First-principles data

formula	system	functional	remark	result
amorphous In-Ga-Zn oxide (In:Ga:Zn = 1:1:2)	O atom (bonded to 1 In, 1 Ga and 1 Zn; 3.27 Å from the defect) at an O vacancy (charge 0; the missing O was bonded to 1 Ga and 2 Zn; nearest metals Zn at 1.6 Å, Ga at 1.6 Å, Zn at 2.1 Å, Zn at 3.3 Å and Ga at 3.3 Å)	HSE06 on r²SCAN geometries	such values missed their lab check; a learned potential made the glass; includes a lasting rearrangement of the glass	quadrupole coupling C_Q of ¹⁷O 5.51 MHz
amorphous In-Ga oxide (In:Ga = 1:2)	O atom (bonded to 2 In and 1 Ga; 3.47 Å from the defect) at an O vacancy (charge 0; the missing O was bonded to 2 In and 1 Ga; nearest metals Ga at 1.6 Å, In at 1.7 Å, In at 2.7 Å, In at 2.9 Å and Ga at 3.4 Å)	r2SCAN	such values missed their lab check; a learned potential made the glass	quadrupole coupling C_Q of ¹⁷O 6.14 MHz; field-gradient asymmetry η 0.25
Ga-Zn-O in the amorphous phase (Ga:Zn at. ratio 1:5)	O atom (bonded to 1 Ga and 2 Zn; 2.61 Å from the defect) at an O vacancy holding one H (charge -1; as H on metal; the missing O was bonded to 1 Ga and 3 Zn; nearest metals Ga at 1.7 Å, Zn at 1.8 Å, Zn at 2.3 Å, Zn at 2.6 Å and Zn at 3.1 Å)	LAK on r²SCAN geometries	such values missed their lab check; a learned potential made the glass; it may ionize in a larger cell; metals trap two of the electrons, and in HSE06 such forms are almost never as stable as charge +1; the sign means little, as η is near 1	quadrupole coupling C_Q of ¹⁷O 4.37 MHz
amorphous In-Ga-Zn-O (In:Ga:Zn = 1:2:1)	O atom (bonded to 2 In, 1 Ga and 1 Zn; 2.50 Å from the defect) at interstitial H (charge +1; as a hydroxyl; nearest metals Ga at 2.4 Å, Ga at 2.8 Å, Ga at 2.8 Å, Zn at 2.8 Å and Ga at 2.9 Å)	HSE06 on r²SCAN geometries	such values missed their lab check; a learned potential made the glass; includes a lasting rearrangement of the glass	quadrupole coupling C_Q of ¹⁷O 4.07 MHz
amorphous In-Ga-Zn-O (In:Ga:Zn = 3:2:1)	O atom (bonded to 1 In, 1 Ga and 2 Zn; to 1 Ga and 2 Zn without the defect; 2.80 Å from the defect) at an O vacancy with two H 2.1 and 4.1 Å away (charge +2; as one H on metal and a hydroxyl; the missing O was bonded to 1 In and 2 Ga; the metals nearest to the vacant site are Ga at 2.4 Å, In at 2.5 Å, Ga at 2.6 Å, In at 3.2 Å and In at 3.3 Å)	LAK on r²SCAN geometries	such values missed their lab check; a learned potential made the glass	quadrupole coupling C_Q of ¹⁷O -1.40 MHz
In2O3 in the amorphous state	O atom (bonded to 3 In at 2.06 to 2.14 Å) (the lower in coupling of 2 such), defect-free, quenched sample 6	r2SCAN	such values missed their lab check; a learned potential made the glass	quadrupole coupling C_Q of ¹⁷O 4.03 MHz; field-gradient asymmetry η 0.45
In-Zn-O in the amorphous phase (In:Zn at. ratio 2:1)	O atom (bonded to 4 In; 3.48 Å from the defect) at an O vacancy (charge 0; the missing O was bonded to 3 In and 1 Zn; nearest metals In at 1.6 Å, Zn at 1.8 Å, In at 2.0 Å, In at 2.9 Å and In at 3.7 Å)	LAK on r²SCAN geometries	such values missed their lab check; a learned potential made the glass; includes a lasting rearrangement of the glass	quadrupole coupling C_Q of ¹⁷O 3.02 MHz
amorphous In-Ga-Zn oxide (In:Ga:Zn = 2:1:3)	O atom (bonded to 1 Ga and 2 Zn; 1.83 Å from the defect) at interstitial H (charge +1; as a hydroxyl; nearest metals Zn at 2.3 Å, Zn at 2.5 Å, Zn at 2.5 Å, Zn at 2.6 Å and Ga at 2.8 Å)	r2SCAN	such values missed their lab check; a learned potential made the glass	quadrupole coupling C_Q of ¹⁷O 4.65 MHz; field-gradient asymmetry η 0.85
amorphous In-Ga-Zn-O (In:Ga:Zn = 3:1:1)	O atom (bonded to 1 In and 2 Ga at 1.86 to 2.08 Å), defect-free, quenched sample 8	HSE06 on r²SCAN geometries	such values missed their lab check; a learned potential made the glass	quadrupole coupling C_Q of ¹⁷O 6.32 MHz
amorphous In-Zn oxide (In:Zn = 1:5)	O atom (neighbours Zn at 1.92 Å (which has 4 O), Zn at 1.95 Å (3 O), Zn at 2.04 Å (4 O), Zn at 2.08 Å (4 O); 3.32 Å from the defect) at an O vacancy (charge 0; the missing O was bonded to 1 In and 3 Zn; nearest metals Zn at 1.7 Å, In at 1.8 Å, Zn at 2.1 Å, Zn at 2.2 Å and Zn at 3.2 Å)	HSE06 on r²SCAN geometries	such values missed their lab check; a learned potential made the glass; includes a lasting rearrangement of the glass	quadrupole coupling C_Q of ¹⁷O 3.76 MHz; field-gradient asymmetry η 0.09
In-Ga-O in the amorphous phase (In:Ga at. ratio 1:5)	O atom (bonded to 1 In and 2 Ga; 3.90 Å from the defect) at an O vacancy with one H 4.1 Å away (charge +1; as H on metal; the missing O was bonded to 3 Ga; the metals nearest to the vacant site are Ga at 2.2 Å, Ga at 2.6 Å, Ga at 2.9 Å, Ga at 3.1 Å and Ga at 3.1 Å)	r2SCAN	such values missed their lab check; a learned potential made the glass	quadrupole coupling C_Q of ¹⁷O 6.35 MHz; field-gradient asymmetry η 0.26
Ga-Zn-O in the amorphous phase (Ga:Zn at. ratio 2:1)	O atom (bonded to 2 Ga and 1 Zn; 3.82 Å from the defect) at an O vacancy holding two H (charge +2; as one H on metal and a hydroxyl; the missing O was bonded to 2 Ga and 1 Zn; nearest metals Ga at 1.7 Å, Zn at 2.0 Å, Ga at 2.5 Å, Zn at 2.9 Å and Ga at 3.1 Å)	r2SCAN	such values missed their lab check; a learned potential made the glass; includes a lasting rearrangement of the glass	quadrupole coupling C_Q of ¹⁷O 3.41 MHz; field-gradient asymmetry η 0.31
amorphous In-Ga-Zn oxide (In:Ga:Zn = 1:4:1)	O atom (bonded to 1 In and 2 Ga at 1.82 to 2.15 Å), defect-free, quenched sample 3	HSE06 on r²SCAN geometries	such values missed their lab check; a learned potential made the glass	quadrupole coupling C_Q of ¹⁷O 4.88 MHz
amorphous In-Ga-Zn-O (In:Ga:Zn = 2:1:2)	O atom (bonded to 2 In, 1 Ga and 1 Zn; to 2 In and 1 Ga without the defect; 2.94 Å from the defect) at an O vacancy holding two H (charge 0; as two H on metals; the missing O was bonded to 1 In, 1 Ga and 1 Zn; nearest metals Ga at 1.7 Å, Zn at 2.1 Å, In at 2.2 Å, Zn at 3.4 Å and Ga at 3.5 Å)	LAK on r²SCAN geometries	such values missed their lab check; a learned potential made the glass	quadrupole coupling C_Q of ¹⁷O -2.80 MHz
In-Zn-O in the amorphous phase (In:Zn at. ratio 1:2)	O atom (bonded to 4 In; 2.67 Å from the defect) at an O vacancy (charge +2; the missing O was bonded to 2 In and 2 Zn; nearest metals Zn at 2.1 Å, Zn at 2.3 Å, In at 2.4 Å, In at 2.4 Å and Zn at 2.8 Å)	r2SCAN	such values missed their lab check; a learned potential made the glass; includes a lasting rearrangement of the glass	quadrupole coupling C_Q of ¹⁷O 1.70 MHz; field-gradient asymmetry η 0.80
amorphous In-Ga-Zn-O (In:Ga:Zn = 5:1:6)	O atom (bonded to 2 In and 1 Ga; 1.58 Å from the defect) at interstitial H (charge +1; as a hydroxyl; nearest metals Zn at 2.4 Å, Zn at 2.4 Å, In at 2.6 Å, Ga at 2.7 Å and In at 2.9 Å)	LAK on r²SCAN geometries	such values missed their lab check; a learned potential made the glass	quadrupole coupling C_Q of ¹⁷O 2.80 MHz
Ga-Zn-O in the amorphous phase (Ga:Zn at. ratio 5:1)	O atom (bonded to 3 Ga and 1 Zn at 1.84 to 2.14 Å), defect-free, quenched sample 7	r2SCAN	such values missed their lab check; a learned potential made the glass	quadrupole coupling C_Q of ¹⁷O 3.00 MHz; field-gradient asymmetry η 0.73
amorphous In-Ga-Zn-O (In:Ga:Zn = 2:1:1)	O atom (bonded to 1 In and 2 Ga; 3.49 Å from the defect) at an O vacancy holding one H (charge -1; as H on metal; the missing O was bonded to 1 In, 1 Ga and 1 Zn; nearest metals Ga at 1.5 Å, In at 1.9 Å, Zn at 2.4 Å, Ga at 3.4 Å and Ga at 3.6 Å)	LAK on r²SCAN geometries	such values missed their lab check; a learned potential made the glass; it may ionize in a larger cell; metals trap two of the electrons, and in HSE06 such forms are almost never as stable as charge +1	quadrupole coupling C_Q of ¹⁷O 4.75 MHz
Ga-Zn-O in the amorphous phase (Ga:Zn at. ratio 1:1)	O atom (bonded to 1 Ga and 2 Zn at 1.81 to 1.98 Å), defect-free, quenched sample 4	r2SCAN	such values missed their lab check; a learned potential made the glass	quadrupole coupling C_Q of ¹⁷O 5.25 MHz; field-gradient asymmetry η 0.72
In-Ga-O in the amorphous phase (In:Ga at. ratio 3:1)	O atom (bonded to 3 In and 1 Ga; 3.55 Å from the defect) at an O vacancy (charge 0; the missing O was bonded to 3 In and 1 Ga; nearest metals Ga at 1.6 Å, In at 2.0 Å, In at 2.3 Å, In at 2.7 Å and Ga at 3.4 Å)	HSE06 on r²SCAN geometries	such values missed their lab check; a learned potential made the glass; it may ionize in a larger cell	quadrupole coupling C_Q of ¹⁷O -3.25 MHz
amorphous Ga2O3	O atom (bonded to 3 Ga; 3.31 Å from the defect) at an O vacancy holding one H (charge +1; as H on metal; the missing O was bonded to 3 Ga; nearest metals Ga at 1.7 Å, Ga at 2.1 Å, Ga at 2.3 Å, Ga at 3.3 Å and Ga at 3.3 Å)	r2SCAN	such values missed their lab check; a learned potential made the glass	quadrupole coupling C_Q of ¹⁷O 5.72 MHz; field-gradient asymmetry η 0.13
In-Ga-O in the amorphous phase (In:Ga at. ratio 1:1)	O atom (bonded to 3 Ga; 3.68 Å from the defect) at an O vacancy (charge +2; the missing O was bonded to 3 Ga; nearest metals Ga at 2.0 Å, Ga at 2.2 Å, Ga at 2.3 Å, Ga at 3.2 Å and In at 3.5 Å)	r2SCAN	such values missed their lab check; a learned potential made the glass	quadrupole coupling C_Q of ¹⁷O 5.12 MHz; field-gradient asymmetry η 0.68
amorphous In-Ga-Zn-O (In:Ga:Zn = 1:3:2)	O atom (bonded to 2 Ga and 1 Zn; 3.86 Å from the defect) at an O vacancy with one H 2.5 Å away (charge -1; as H on metal; the missing O was bonded to 2 In, 1 Ga and 1 Zn; the metals nearest to the vacant site are In at 1.8 Å, In at 1.9 Å, Ga at 2.3 Å, Zn at 2.5 Å and Zn at 3.7 Å)	LAK on r²SCAN geometries	such values missed their lab check; a learned potential made the glass; metals trap two of the electrons, and in HSE06 such forms are almost never as stable as charge +1	quadrupole coupling C_Q of ¹⁷O -2.63 MHz
amorphous In-Zn oxide (In:Zn = 1:1)	O atom (bonded to 1 In and 2 Zn; 3.27 Å from the defect) at an O vacancy holding one H (charge -1; as H on metal; the missing O was bonded to 1 In and 2 Zn; nearest metals Zn at 1.7 Å, Zn at 1.9 Å, In at 2.1 Å, Zn at 3.3 Å and Zn at 3.5 Å)	r2SCAN	such values missed their lab check; a learned potential made the glass; it may ionize in a larger cell; metals trap two of the electrons, and in HSE06 such forms are almost never as stable as charge +1	quadrupole coupling C_Q of ¹⁷O 4.83 MHz; field-gradient asymmetry η 0.18
Ga-Zn-O in the amorphous phase (Ga:Zn at. ratio 1:2)	O atom (bonded to 1 Ga and 3 Zn; 3.66 Å from the defect) at an O vacancy with one H 3.9 Å away (charge -1; as H on metal; the missing O was bonded to 4 Zn; the metals nearest to the vacant site are Zn at 1.6 Å, Zn at 1.8 Å, Zn at 1.9 Å, Zn at 2.1 Å and Zn at 2.9 Å)	HSE06 on r²SCAN geometries	such values missed their lab check; a learned potential made the glass; it may ionize in a larger cell; metals trap two of the electrons, and in HSE06 such forms are almost never as stable as charge +1	quadrupole coupling C_Q of ¹⁷O -3.96 MHz
amorphous In-Ga-Zn-O (In:Ga:Zn = 1:1:4)	O atom (bonded to 1 In and 3 Zn; 3.74 Å from the defect) at interstitial H (charge -1; as a hydroxyl; nearest metals Zn at 2.3 Å, Zn at 2.5 Å, Zn at 2.5 Å, Zn at 2.6 Å and Zn at 2.9 Å)	LAK on r²SCAN geometries	such values missed their lab check; a learned potential made the glass; metals trap two of the electrons, and in HSE06 such forms are almost never as stable as charge +1; includes a lasting rearrangement of the glass	quadrupole coupling C_Q of ¹⁷O -1.81 MHz
InGaZnO4 in the amorphous state	O atom (bonded to 2 In and 2 Zn; 2.59 Å from the defect) at an O vacancy holding one H (charge -1; as H on metal; the missing O was bonded to 1 In, 1 Ga and 1 Zn; nearest metals Ga at 1.7 Å, Zn at 1.7 Å, In at 2.4 Å, Ga at 2.6 Å and In at 2.9 Å)	HSE06 on r²SCAN geometries	such values missed their lab check; a learned potential made the glass; it may ionize in a larger cell; metals trap two of the electrons, and in HSE06 such forms are almost never as stable as charge +1	quadrupole coupling C_Q of ¹⁷O 1.35 MHz
amorphous In-Ga-Zn oxide (In:Ga:Zn = 2:3:1)	O atom (bonded to 2 In and 2 Ga; to 1 In and 2 Ga without the defect; 2.95 Å from the defect) at an O vacancy holding one H (charge -1; as H on metal; the missing O was bonded to 3 In; nearest metals In at 1.8 Å, In at 2.3 Å, In at 2.5 Å, Zn at 2.9 Å and Ga at 3.0 Å)	HSE06 on r²SCAN geometries	such values missed their lab check; a learned potential made the glass; metals trap two of the electrons, and in HSE06 such forms are almost never as stable as charge +1	quadrupole coupling C_Q of ¹⁷O -3.41 MHz
amorphous In-Ga-Zn oxide (In:Ga:Zn = 5:1:3)	O atom (bonded to 2 In and 1 Ga at 1.81 to 2.16 Å), defect-free, quenched sample 5	r2SCAN	such values missed their lab check; a learned potential made the glass	quadrupole coupling C_Q of ¹⁷O 5.29 MHz; field-gradient asymmetry η 0.34